Computed values

According to r2SCAN, Al3Cu2CoSc3 [P-62m, hexagonal] has a volume of 16.2 Å³ per atom.
At the rVV10 level, GaAl5In2Te4S4 [Cm, monoclinic] (+2.4% biaxial strain in the (100) plane) shows an energy relative to the unstrained cell of 7.487 meV/atom and a mean in-plane stress, positive in tension of 1.730 GPa.
According to r2SCAN, Co2NbGe [Fm-3m, cubic] has a reflectance at 589 nm of 52.62 %, a refractive index at 589 nm of 5.987, an extinction coefficient at 589 nm of 1.314, a refractive index at 193 nm of 1.761 and an extinction coefficient at 193 nm of 2.652.
As measured, Ag0.5Au0.5 (alloy, Fm-3m) has a formation enthalpy of -0.95 kcal/mol, or -0.0412 eV/atom (solid solution). At the HSE06 level, AuAg [P21/m] (remark: doubtful: it includes the strain energy of another functional's geometry) shows a formation energy of -0.04 eV per atom.
According to PBEsol, TiBaSe3 [P3m1, trigonal] (+3% shear strain between [0001] and [11-20]) has a mean distance to the nearest neighbour of 2.682 Å, a shortest distance from Ba to its first shell of neighbours of 3.107 Å and a longest distance from Ba to its first shell of neighbours of 3.380 Å.
At the r2SCAN+D4 level, C6H9AlF3NO [P21/c] (remark: doubtful: it includes the strain energy of another functional's geometry) shows a formation energy of -0.88 eV per atom.
At the CHGNet 0.3.0 (machine-learned potential) level, SnAlFe14 [Cmmm, orthorhombic] (+1% biaxial strain in the (010) plane) shows an energy relative to the unstrained cell of 1.481 meV/atom and a mean in-plane stress, positive in tension of 1.919 GPa.
At the HSE06 level, A15 V3Ge [Pm-3n, cubic] (+1% uniaxial strain along [110]) (remark: doubtful: the cells may differ in a second way, such as a distortion that only some of them made, so their differences needn't come from the stated change) shows a density of states within about 0.2 eV of the Fermi level of 0.819 states/eV per atom, an energy relative to the unstrained cell of -0.959 meV/atom and a uniaxial stress, positive in tension of 1.538 GPa.
At the PBEsol level, WTa3C3 [R3m, rhombohedral] shows a formation energy of -0.42 eV per atom.
According to SevenNet-0 (machine-learned potential), InNi4U [F-43m, cubic] (+1% uniaxial strain along [110]) has a volume of 14.4 Å³ per atom.
At the LDA (VWN) level, Ca2Zr2N5 [P4/mmm] (on the lattice of Ba2Zr2N5) shows a computed band gap of 0.00 eV.
At the LAK level, Pt4ScMgGe2 [Amm2, orthorhombic] shows a density of states within about 0.2 eV of the Fermi level of 0.300 states/eV per atom.
At the r2SCAN level, Sn2CaBaO6 [R32, rhombohedral] shows an electron effective mass of 0.33 electron masses.
According to HSE06, HfBaN2 [P4/nmm, tetragonal] (remark: doubtful) has an electron effective mass of 0.31 electron masses.
According to r2SCAN, Pd5Rh4 [I4/mmm, tetragonal] has a density of states within about 0.2 eV of the Fermi level of 1.909 states/eV per atom.
At the PBEsol level, Ni2Pd2CoFe5 [P4/mmm, tetragonal] (+2% biaxial strain in the (001) plane) shows a density of states within about 0.2 eV of the Fermi level of 0.888 states/eV per atom, a spin polarisation near the Fermi level of -64.94 %, a largest spin moment on one atom of 2.920 μB, an energy relative to the unstrained cell of 2.690 meV/atom and a mean in-plane stress, positive in tension of 2.481 GPa.